Computed values

[DFT-r2SCAN] WS3 in Pm-3m, +1.2% biaxial strain in the (111) plane: lattice constant a = 4.682 Å, density = 4.533 g/cm³, mean distance to the nearest neighbour = 2.341 Å, shortest distance from W to its first shell of neighbours = 2.341 Å, longest distance from W to its first shell of neighbours = 2.341 Å, strain normal to the (111) plane = -1.423 %